Calculated properties

Compound & Symmetry & Theory & Remark & Incompressibility [GPa] \\
\hline
ZnAl$_3$ & C2/m & HSE06 & - & 80 \\
Mg$_5$Y$_3$ & I4/mmm & PET-OMAD-S (machine-learned potential) & - & 39 \\
ZnTiN$_2$ & I-42d & PET-MAD-S 1.6 (machine-learned potential) & - & 166 \\
Sr$_2$CaPbTe$_4$ & P2/m & BEEF-vdW & - & 33 \\
TiTaNb2 & Fm-3m & LDA & - & 177 \\
Zr$_2$NiPb & P2$_1$/m & MACE-MPA-0 (machine-learned potential) & doubtful: it relaxed to a cell whose proportions differ from the given one's by over 8% & 102 \\
Mg$_3$Hf$_2$ZrNi$_6$ & Immm & PBEsol & - & 136 \\
SnHfO$_3$ & P2$_1$/m & PBEsol & - & 94 \\
WReS$_3$Te & P3m1 & HSE06+D3(BJ) & - & 78 \\
V$_4$Mo$_2$N$_3$ & C2 & PET-OMat-S (machine-learned potential) & - & 270 \\
Hg$_2$SiTe$_4$ & I-42m & LDA & - & 30 \\
ZrTiAg & P4/nmm & EAM (force field) & - & 101 \\
La4GaPS2 & P2/m & PET-OMat-S (machine-learned potential) & - & 65 \\
SiTeS & I2$_1$2$_1$2$_1$ & PET-MAD-S 1.6 (machine-learned potential) & - & 24 \\
CeIr & P6$_3$/mmc & PBEsol & - & 128 \\
LaRuNi & Imma & PET-OMat-S (machine-learned potential) & - & 115 \\
Sr$_4$ZnAu & P4/mmm & PET-OMat-S (machine-learned potential) & - & 18 \\
Ba$_2$AgAuSb$_2$ & P-6m2 & PET-OMat-S (machine-learned potential) & - & 40 \\
ScIn$_2$Al & I-4m2 & SevenNet-0 (machine-learned potential) & - & 68 \\
Cu$_2$NiPbO$_4$ & P2/m & PBEsol & not the ground state & 123 \\
Sc$_5$AgS$_8$ & F-43m & PBEsol & - & 78 \\
CdAl$_2$ & Fm-3m & SOGGA & - & 64 \\
RaNiBr$_6$ & R-3m & PBEsol & - & 25 \\
NbMoSi4 & C2/m & PET-OMAD-S (machine-learned potential) & - & 178 \\